DFT results

zinc-blende GaAs, complex formed by the H interstitial and a missing As atom, charge -1, spin 1/2, about C1 symmetry, nucleus: As with 4 Ga at 2.44 to 2.49 Å, 2.49 Å from the atom with the most spin; PBEsol on HSE06 geometries (remark: this charge is never the stable one; the isotropic part lacks core polarization; in a test radical the isotropic part was over 25% off the all-electron value); A_iso(⁷⁵As) 139 MHz; ⁷⁵As anisotropic hyperfine constant b (A∥ = a + 2b) 21.4 MHz